Calculated properties

formula, case, functional, remark, result
polar orthorhombic (Pca21) Hf0.5Zr0.5O2 with Ge on 3.12% of the cation sites and Ti on 3.12% of the cation sites, "stress-free, one quasi-random Hf15Zr15GeTiO64 cell, single domain, axis 1 the long one and 3 along the polarization as counted from fluorite", r2SCAN, not checked against measurements, "piezoelectric charge coefficient (d33) -2.1 pm/V; piezoelectric charge coefficient (d31) -9.1 pm/V; piezoelectric charge coefficient (d32) -2.2 pm/V; piezoelectric charge coefficient (d15) -8.1 pm/V; piezoelectric charge coefficient (d24) 10.1 pm/V; thin-film piezoelectric coefficient d33,f along c, substrate-clamped -4.61 pm/V"
wurtzite AlN with In on 12.5% of the cation sites and Gd on 12.5% of the cation sites, "stress-free, one quasi-random Al36In6Gd6N48 cell, single domain", r2SCAN, the same calculation in r2SCAN+rVV10 missed its lab check, "piezoelectric charge coefficient (d33) 7.8 pm/V; piezoelectric charge coefficient (d31) -3.4 pm/V; piezoelectric charge coefficient (d15) -4.4 pm/V; thin-film piezoelectric coefficient d33,f along c, substrate-clamped 5.19 pm/V"
"Gd,F-codoped polar orthorhombic ZrO2 (Pca2₁) with Gd on 6.25% of cation sites and F on 3.12% of anion sites", "mechanically free, single Zr30Gd2O62F2 SQS, monodomain, long axis as 1, polarization as 3, sign of P taken from the fluorite reference", r²SCAN+rVV10, not checked against measurements, "piezoelectric charge coefficient (d33) -2.6 pm/V; piezoelectric charge coefficient (d31) -2.5 pm/V; piezoelectric charge coefficient (d32) -2.8 pm/V; piezoelectric charge coefficient (d15) -2.8 pm/V; piezoelectric charge coefficient (d24) 9.2 pm/V; thin-film piezoelectric coefficient d33,f along c, substrate-clamped -4.34 pm/V"
wurtzite Al0.67Sc0.33N in which Ca replaces 6.25% of the cations and 2.08% of the N sites are left vacant for charge compensation, "zero stress, single Al29Sc16Ca3N47 SQS, monodomain state", PBEsol, the same calculation in r2SCAN+rVV10 missed its lab check, "piezoelectric charge coefficient (d33) 29.8 pm/V; piezoelectric charge coefficient (d31) -11.2 pm/V; piezoelectric charge coefficient (d15) -3.8 pm/V; thin-film piezoelectric coefficient d33,f along c, substrate-clamped 14.74 pm/V"
"Pca2₁ Hf0.5Zr0.5O2 with 3.12% Pb on cation sites, compensated by vacancies on 1.56% of O sites", "mechanically free, single Zr16Hf15PbO63 SQS, monodomain, long axis as 1, polarization as 3, sign of P taken from the fluorite reference", r²SCAN+rVV10, not checked against measurements, "piezoelectric charge coefficient (d33) -2.2 pm/V; piezoelectric charge coefficient (d31) -2.6 pm/V; piezoelectric charge coefficient (d32) -3.1 pm/V; piezoelectric charge coefficient (d15) -2.7 pm/V; piezoelectric charge coefficient (d24) 7.5 pm/V; thin-film piezoelectric coefficient d33,f along c, substrate-clamped -3.92 pm/V"
"wz-AlN:Ca,Ta with 4.17% Ca and 2.08% Ta as percentages of all cation sites", "zero stress, single Al45Ca2TaN48 SQS, monodomain state", PBEsol, the same calculation in r2SCAN+rVV10 missed its lab check, "piezoelectric charge coefficient (d33) 7.7 pm/V; piezoelectric charge coefficient (d31) -3.1 pm/V; piezoelectric charge coefficient (d15) -3.4 pm/V; thin-film piezoelectric coefficient d33,f along c, substrate-clamped 5.41 pm/V"
wurtzite Zn0.67Mg0.33O with S on 4.17% of the anion sites, "stress-free, one quasi-random Zn32Mg16O46S2 cell, single domain", PBEsol, the same calculation in r2SCAN+rVV10 missed its lab check, "piezoelectric charge coefficient (d33) 15.0 pm/V; piezoelectric charge coefficient (d31) -6.9 pm/V; piezoelectric charge coefficient (d15) -11.3 pm/V; thin-film piezoelectric coefficient d33,f along c, substrate-clamped 7.55 pm/V"
wurtzite AlN with C on 4.17% of the anion sites and O on 4.17% of the anion sites, "stress-free, Al48C2N44O2 cell, single domain", LDA, the same calculation in r2SCAN+rVV10 missed its lab check, "piezoelectric charge coefficient (d33) 6.7 pm/V; piezoelectric charge coefficient (d31) -2.7 pm/V; piezoelectric charge coefficient (d15) -3.1 pm/V; thin-film piezoelectric coefficient d33,f along c, substrate-clamped 4.98 pm/V"
"wurtzite AlN with Sc on 16.7% of the cation sites, with the dopants confined to every second basal plane", "stress-free, Al40Sc8N48 cell, single domain", PBEsol, -, "piezoelectric charge coefficient (d33) 10.7 pm/V; piezoelectric charge coefficient (d31) -4.2 pm/V; piezoelectric charge coefficient (d15) -3.3 pm/V; thin-film piezoelectric coefficient d33,f along c, substrate-clamped 6.96 pm/V"
"In,Ta-codoped polar orthorhombic HfO2 (Pca2₁) with 12.5% In and 12.5% Ta on the cation sites", "mechanically free, single Hf24In4Ta4O64 SQS, monodomain, long axis as 1, polarization as 3, sign of P taken from the fluorite reference", LDA, not checked against measurements, "piezoelectric charge coefficient (d33) -2.7 pm/V; piezoelectric charge coefficient (d31) -3.3 pm/V; piezoelectric charge coefficient (d32) -1.2 pm/V; piezoelectric charge coefficient (d15) -2.5 pm/V; piezoelectric charge coefficient (d24) 7.4 pm/V; thin-film piezoelectric coefficient d33,f along c, substrate-clamped -4.11 pm/V"
"Pca2₁ Hf0.5Zr0.5O2 with 6.25% Ga on cation sites, compensated by vacancies on 1.56% of O sites", "mechanically free, single Hf15Zr15Ga2O63 SQS, monodomain, long axis as 1, polarization as 3, sign of P taken from the fluorite reference", r²SCAN+rVV10, not checked against measurements, "piezoelectric charge coefficient (d33) -1.5 pm/V; piezoelectric charge coefficient (d31) -3.0 pm/V; piezoelectric charge coefficient (d32) -2.7 pm/V; piezoelectric charge coefficient (d15) -3.3 pm/V; piezoelectric charge coefficient (d24) 12.0 pm/V; thin-film piezoelectric coefficient d33,f along c, substrate-clamped -3.20 pm/V"
"wurtzite AlN with La on 8.33% of the cation sites, with the dopants filling whole columns along c", "stress-free, Al44La4N48 cell, single domain", r2SCAN, the same calculation in r2SCAN+rVV10 missed its lab check, "piezoelectric charge coefficient (d33) 3.4 pm/V; piezoelectric charge coefficient (d31) -1.7 pm/V; piezoelectric charge coefficient (d15) -4.8 pm/V; thin-film piezoelectric coefficient d33,f along c, substrate-clamped 2.55 pm/V"
wurtzite Al0.67Sc0.33N with B on 16.7% of the cation sites, "stress-free, one quasi-random Al24Sc16B8N48 cell, single domain", LDA, the same calculation in r2SCAN+rVV10 missed its lab check, "piezoelectric charge coefficient (d33) 30.6 pm/V; piezoelectric charge coefficient (d31) -10.7 pm/V; piezoelectric charge coefficient (d15) -2.1 pm/V; thin-film piezoelectric coefficient d33,f along c, substrate-clamped 15.34 pm/V"
wurtzite GaN with Mg on 6.25% of the cation sites and Mo on 2.08% of the cation sites, "stress-free, one quasi-random Ga44Mg3MoN48 cell, single domain", PBEsol, the same calculation in r2SCAN+rVV10 missed its lab check, "piezoelectric charge coefficient (d33) 3.3 pm/V; piezoelectric charge coefficient (d31) -1.7 pm/V; piezoelectric charge coefficient (d15) -3.3 pm/V; thin-film piezoelectric coefficient d33,f along c, substrate-clamped 2.41 pm/V"
Ti-doped wurtzite ZnO with Ti on 4.17% of cation sites and charge-compensating vacancies on 4.17% of cation sites, "zero stress, single Zn44Ti2O48 SQS, monodomain state", PBEsol, the same calculation in r2SCAN+rVV10 missed its lab check, "piezoelectric charge coefficient (d33) 13.7 pm/V; piezoelectric charge coefficient (d31) -6.7 pm/V; piezoelectric charge coefficient (d15) -13.1 pm/V; thin-film piezoelectric coefficient d33,f along c, substrate-clamped 6.94 pm/V"
"polar orthorhombic HfO2 whose cation sites are 6.25% Al and 3.12% Ce, with 1.56% of the O sites vacant to compensate", "mechanically free, single Hf29Al2CeO63 SQS, monodomain, long axis as 1, polarization as 3, sign of P taken from the fluorite reference", PBEsol, not checked against measurements, "piezoelectric charge coefficient (d33) -2.9 pm/V; piezoelectric charge coefficient (d31) -2.2 pm/V; piezoelectric charge coefficient (d32) -2.1 pm/V; piezoelectric charge coefficient (d15) -1.6 pm/V; piezoelectric charge coefficient (d24) 9.9 pm/V; thin-film piezoelectric coefficient d33,f along c, substrate-clamped -4.27 pm/V"